First-principles data

high-pressure monoclinic niobium trisulphide (2 0 -1) was studied in rev-vdW-DF2, where its surface energy equals 0.32 J/m². Within DFT-r2SCAN, ordered Hg0.75Zn0.25Se (1 0 2) (I-42m) is found to have a surface energy of 0.24 J/m². Lu4Ni2PbGe4 (1 0 0) (C2/m) (another cut, no spin) was studied in DFT-r2SCAN, where its surface energy equals 1.03 J/m². Within r2SCAN+rVV10, InSbTe2 (01-18) (R3m) is found to have a surface energy of 0.32 J/m². The (121) surface of Be15NiO16 (P1) was studied in DFT-r2SCAN, where its surface energy equals 1.39 J/m². Within r2SCAN+rVV10, Ag8Cd3ZrGe4Te12Se4 (2 0 -1) (Cm) is found to have a surface energy of 0.31 J/m². The (10-10) surface of Hf3IrCu2 (P-3m1) was studied in DFT-r2SCAN, where its surface energy equals 1.92 J/m². Within r2SCAN+U+rVV10, CuAs2O6 (1 1 1) (C2/m) is found to have a surface energy of 1.14 J/m². Within DFT-r2SCAN, Nb4Ru (01-12) (R-3m) is found to have a surface energy of 2.62 J/m². BaRh2B2 (0 0 1) (I4/mmm) was studied in DFT-r2SCAN, where its surface energy equals 0.87 J/m². V3C2 (1 3 0) (Cmcm) was studied in r2SCAN+rVV10, where its surface energy equals 2.82 J/m². Within DFT-r2SCAN, BaZnPF (1 0 0) (P4/nmm) is found to have a surface energy of 0.68 J/m².